Simulation summary

Compound, Symmetry, Case, Method, Remark, Result
cyclic adsorbate cyclo[C(CH2)CCHCHCH] on a Pt(111) slab, -, -, rev-vdW-DF2, this method missed its lab check, ΔE_form (ref. CH4(g) and H2(g)) 5.77 eV
amorphous Ta2O5 network, -, "one He atom, at one cell's lowest site, centred 2.55 Å from the nearest atom of the undisturbed glass, closest contact He to O 2.59 Å, at rest", r2SCAN+rVV10, a learned potential made the glass, "highest harmonic frequency of the guest (host atoms fixed) 250 cm-1; rigid-host harmonic frequency ω of guest mode 2 (in descending order of frequency) 160 cm-1; ω_harm of the guest (3rd highest mode, fixed host) 110 cm-1"
"missing O atom near the interface of amorphous SiO2 with amorphous InGaZnO4, atomistic model 2", -, "3.2 Å into the amorphous InGaZnO4 from interface 1, at a site bonded to 2 Ga + 1 Zn", r²SCAN, one site in one model; the glass itself may hold the carrier; a nearby site is lower; a lower state of another sort isn't counted; not converged with the cell's size; a lower structure may be missing; the same calculation in HSE06 missed its lab check, +2/0 CTL referenced to the VBM of amorphous InGaZnO4 1.36 eV
gaseous SiI⁻, -, "triplet, anion of: iodosilylidyne radical", ωB97X-D3(BJ), -, energy of zero-point vibrations 0.017 eV; harm. freq. 273 cm-1
β-Si3N4, P63/m, "C(Si)–C(Si) pair, charge -1, spin 1/2, about C1 symmetry, nucleus: N with 1 C at 1.45 Å and 2 Si at 1.75 to 1.77 Å, 1.45 Å from the atom with the most spin", PBEsol on HSE06 geometries, this charge is never the stable one, isotropic part of the nitrogen-14 hyperfine tensor 2.92 MHz; ¹⁴N anisotropic hyperfine constant b (A∥ = a + 2b) 4.36 MHz; ¹⁴N quadrupole coupling constant e²qQ/h -3.00 MHz; Voronoi spin population of the atom 0.090 electrons
amorphous InGaZnO4 with a low mass density of 5.53 g cm⁻³, -, "In atom (bonded to 5 O; 2.58 Å from the defect) at interstitial H (charge +1; as a hydroxyl; nearest metals In at 2.6 Å, In at 2.6 Å, In at 2.7 Å, Ga at 2.8 Å and Ga at 2.8 Å)", r²SCAN, "not checked against measurements; a learned potential made the glass; includes a lasting rearrangement of the glass; without the cell's charged background, about 0.2 eV higher per unit of positive charge; with the core hole its sign may differ", initial-state indium 1s core-electron binding energy minus its mean value in the film without defects 0.64 eV; change in the atom's initial-state In 1s binding energy on introducing the defect 0.22 eV
Ru–ligand bond scission in Ru(CH2C(CH)CH2)(CO)3* giving Ru(CO)3* + CH2C(CH)CH2* over Al-terminated RuAl(100), -, -, optB88-vdW//rev-vdW-DF2, the same calculation in rev-vdW-DF2 missed its lab check, activation energy (Ea) relative to the adsorbed reactant state 0.42 eV
atomic Si adsorbed on Si-terminated TiSi(210) (axes b < c < a), -, -, r2SCAN+rVV10//rev-vdW-DF2, the same calculation in rev-vdW-DF2 missed its lab check, ΔE_form (ref. SiH4(g) and H2(g)) 0.13 eV
CuAl2, I4/mcm, Co on Al's site, GGA-PBEsol, it's magnetic in only some functionals, Co defect site moment along the supercell's total magnetic moment 0.00 μ_B
cubic NiAl, Pm-3m, "platinum on a nickel site at an antiphase domain boundary lying on (110), with a shift of 1/2[1-11], after sliding sideways from the ideal structure", r²SCAN, -, "QTAIM charge of Pt in the site adjacent to the fault plane -2.90 e; distance between platinum and its closest atom, for Pt on the site nearest the fault plane 2.536 Å; QTAIM charge of Pt at a site remote from the fault -3.06 e; nearest-neighbor distance of Pt far from the fault 2.553 Å; defect relaxation volume away from the fault, in the bulk-like region 6.0 Å³"
a-HfO2 with an OH site density of 6.7 sites/nm², -, "reaction Ru(tmm)(CO)3 → Ru(tmm)(CO)2* + CO (Ru(tmm)(CO)3 = tricarbonyl(trimethylenemethane)ruthenium) at a full inhibitor layer of butylphosphonic acid (bound by BuPO3H2 + OH* → PC4H10O3* + H2O; 3.3 per nm²), less one molecule per cell,, 1.19 nm² cell, gas at 10 Pa", transition-state theory on HSE06-D3(BJ)//r2SCAN+rVV10, not checked against measurements; an unconfirmed saddle; one patch of a glass that a learned potential made; with estimated vibrations, "log10 k_fwd (k_fwd in s⁻¹, adsorbed reactant) at 250 °C -8.7"
w-AlN, -, "Li(Al)–H(i) pair, in its lowest form at each charge", DD-r2SCAN, the spin is unsure; not checked against measurements, "relaxation volume of the defect with charge +1, electron chemical potential at the VBM 6.6 Å³; relaxation volume at charge +1, Fermi level at the bottom of the conduction band 13.6 Å³; change in formation energy per unit tensile biaxial strain in the (001) plane for charge state +1 with the Fermi level at the valence band maximum -21 meV/%; strain derivative of the defect formation energy for uniaxial stress along [100] (tensile strain positive), charge state +1, EF at the VBM, minimum over defect orientations -9 meV/%; formation energy change per unit tensile strain under [100] uniaxial stress, highest value over orientations, q = +1, EF at the valence band maximum -7 meV/%"
short-circuited TaN(111)/Hf0.5Zr0.5O2(001)/TaN(111) capacitor with a polar Pca2_1 film and Ta-terminated electrodes, -, "8 cation planes thick, ordered alloy, rock-salt TaN strained to fit the film, abrupt single-domain model, polarization counted from cubic fluorite, polarized from bottom to top, with one O moved from the film's outermost layer into the electrode at the top interface, one per 79 Å², neutral cell, planes counted from the interface that the polarization points away from", r2SCAN+rVV10, not checked against measurements; an electrode reconstructed; the vacancy moved or changed its form; the defect is spread over several sites, average Bader charge of the cations in cation plane 1 2.32 e; average Bader charge of the cations in cation plane 2 2.66 e; average Bader charge of the cations in cation plane 3 2.67 e; average Bader charge of the cations in cation plane 4 2.67 e; average Bader charge of the cations in cation plane 5 2.67 e; average Bader charge of the cations in cation plane 6 2.67 e
F atom elimination from CoH2F upon gas-phase electron capture to leave the CoH2⁻ anion, -, -, B2GP-PLYP-D3(BJ)//ωB97X-D3(BJ), "not checked against measurements; a ground state's spin is unsure; a species has a lower, rearranged form", thermodynamic threshold (T = 0 K) 1.78 eV
gaseous Al(OH)3, -, name: trihydroxoaluminium, B2GP-PLYP-D3(BJ)//ωB97X-D3(BJ), not checked against measurements; the ion is at best metastable, AEA -0.03 eV; E(neutral) − E(anion) at the anion's equilibrium geometry 0.89 eV
Rh(211): cyclo[C(CHCH2)CHCHCHCH]* → cyclo[C(CHCH)CHCHCHCH]* + H*, -, -, r2SCAN+rVV10//rev-vdW-DF2, not checked against measurements; the slab's lower magnetic state isn't used, energy of reaction with all species adsorbed separately 0.16 eV
amorphous form of Ga2O3, -, "O atom (bonded to 3 Ga at 1.84 to 1.94 Å) (the lower in coupling of 2 such), defect-free, quenched sample 4", r2SCAN with semicore states, such values missed their lab check; a learned potential made the glass, ¹⁷O NMR quadrupolar coupling parameter C_Q 5.70 MHz
the reaction RuCl2(CO)3* + AlH2* → RuCl(CO)3* + AlH2Cl* on Ru(0001), -, -, harmonic transition-state theory on r2SCAN+rVV10//rev-vdW-DF2, "the same calculation in rev-vdW-DF2 missed its lab check on barriers; the barrier may be too low, as DFT didn't follow the whole path", "base-10 logarithm of the per-site forward rate constant in s⁻¹ at 200 °C and unit coverages 9.7; base-10 logarithm of the per-site forward rate constant in s⁻¹ at 300 °C and unit coverages 10.2; base-10 logarithm of the per-site forward rate constant in s⁻¹ at 400 °C and unit coverages 10.6; log10(k_rev/s⁻¹) at 300 °C, per site at unit coverages -0.7"
the gas-phase dissociative ionization e⁻ + Ti(iPr)Cl3 → TiCl3 + iPr⁺ + 2 e⁻, -, -, r2SCAN-D4//ωB97X-D3(BJ), not checked against measurements, thermodynamic threshold (T = 0 K) 9.47 eV
amorphous In-Ga-Zn oxide (In:Ga:Zn = 10:1:1), -, "O atom (neighbours In at 2.08 Å (which has 5 O), In at 2.11 Å (6 O), In at 2.16 Å (6 O)), defect-free, quenched sample 2, 1 eV broadening, energy scale calibrated to ZnO's measured peak", r2SCAN with a full core hole, such values missed their lab check; a learned potential made the glass, O K-edge absorption onset at a cross section of 0.25 Mb 531.03 eV; centroid energy of the O K-edge absorption spectrum between 528 and 548 eV 538.24 eV; O K-edge XANES peak energy (peak 1 of 2) 533.2 eV; absorption peak position E_peak at the O K edge (peak 2 of 2) 537.5 eV
the reaction MoCl4* → MoCl3* + Cl* on Mo(110) precovered with 10.7 NH per nm², -, 1.12 nm² cell, RPBE//rev-vdW-DF2, -, "transition-state energy referenced to the vapour-phase reactant -0.75 eV; ΔΔE_TS (covered − clean, each vs. gas phase) 2.68 eV"
oxygen vacancy near the a-HfO2/a-Al2O3 interface, -, "0.1 Å into the amorphous Al2O3 from interface 1, total charge +2, reaction: H in the O vacancy + H on a nearby anion → the vacancy + H2", HSE, one path at one site in one model; not checked against measurements, "forward reaction barrier 0.41 eV; backward barrier 1.28 eV; reaction energy, ΔE -0.87 eV"
a Ga dangling bond (backed by two As and one O) near the interface of Al2O3 on Ga-terminated GaAs(001), -, "0.5 Å into the GaAs from interface 2, the lower cation-terminated (001) face of GaAs against Al2O3, total charge 0, reaction: Ga• + NH3 → Ga-NH2 + H", HSE, "one path at one site in one model; the released atom ends up bonded, not free; not checked against measurements", backward barrier 0.43 eV
gaseous BH3(NH2Me), -, -, PBE0-D3(BJ), -, "molecular dipole 5.27 D; HOMO energy level -7.75 eV; calculated H-L gap 7.12 eV; E_ZPVE 259.7 kJ/mol; S°(298 K) 279 J/(mol K); strongest infrared absorption peak, harmonic wavenumber 2485 cm-1"
"cleavage of the Si–O bond of Si(CH3)3–OSiH3, a molecular model of a low-κ organosilicate dielectric, by HF together with H3PO4 in water", -, "3 further explicit waters, etchant at 1 mol/L, its parts already together, direct path with no adduct", ωB97M-V/C-PCM//B3LYP-D4, this method missed its lab check, largest free energy barrier at 25 °C measured from the reactants or any preceding minimum 118.0 kJ/mol; log10(k_Eyring/s⁻¹) per bond at 25 °C with 1 mol/L pre-associated etchant -7.9
orthorhombic IrSi, Pnma, "(1 0 1) surface, outer planes as cut: Ir2/Si/Si/Si at depths of 0.0/0.2/0.7/1.7 Å, axes: 5.6 × 3.3 × 6.3 Å", RPBE//rev-vdW-DF2, not checked against measurements, γ_surf 1.98 J m⁻²
one Ti atom on free-standing monolayer 1H-MoSe2 with one Mo vacancy, -, where it lands, r2SCAN+rVV10, this method missed its lab check, d⊥ from the sheet mid-plane 0.00 Å
"α-Al2O3 (surface orientation (0001), no adsorbates)", -, "ordered monolayer of the thiol C11H22S (R-SH → RS* + H*, R = undec-10-enyl, H* on a surface anion), 5.11 molecules per nm², 1 per cell", rev-vdW-DF2, not checked against measurements, "per-molecule reaction energy ΔEr (from the uncoated surface and gaseous reactant, ΔEr < 0 favorable) -2.22 eV; reaction energy per unit area relative to the uncoated surface and gas-phase molecules (negative = favorable) -11.3 eV/nm²"
non-crystalline Ga-Zn oxide with Ga and Zn in a 2:1 molar ratio, -, -, HSE, a learned potential made the glass, Ga share of the LUMO 31 %; Zn share of the LUMO 17 %; O share of the LUMO 51 %
gas-phase reaction Ti(OMe)4(OMe2) → Ti(OMe)4 + Me2O, -, -, ωB97M-V//PBE0-D3(BJ), not checked against measurements, BDE at 298 K 38.7 kJ/mol; ΔGr at 298 K and 1 bar -13 kJ/mol; ΔGr at 500 K and 1 bar -46 kJ/mol; ΔGr at 700 K and 1 bar -78 kJ/mol
gas-phase dissociative electron attachment e⁻ + MoOCl(NEt2) → MoO(NEt2) + Cl⁻, -, -, B2GP-PLYP-D3(BJ)//ωB97X-D3(BJ), not checked against measurements; a ground state's spin is unsure, thermodynamic threshold (T = 0 K) 0.99 eV
monoclinic ZrO2, P21/c, "S(O) defect, on the O site with 3 Zr neighbours at a mean 2.09 Å, net spin 1 μB at charge +1 and 0 μB at charge 0", HSE, it has rearranged away from the named sites; one charge is never the lowest (negative U); the host also self-traps holes; such energies were too low in their lab check, classical (Franck-Condon) emission energy for radiative hole capture at charge 0 0.57 eV; vertical absorption energy for exciting a valence band electron to the defect at charge +1 3.05 eV